First-principles data

When V_Zn in wurtzite zinc oxide [P6₃mc] (charge +1, spin 3/2, about C3v symmetry, nucleus: Zn with 4 O at 1.91 to 2.00 Å, 3.29 Å from the atom with the most spin, mean of 3 alike) is calculated with r2SCAN on HSE06 geometries (remark: the isotropic part lacks core polarization), the isotropic part of the zinc-67 hyperfine coupling is -4.18 MHz and the Zn-67 anisotropic HFCC A_dip (A∥ = A_iso + 2A_dip) is -0.51 MHz.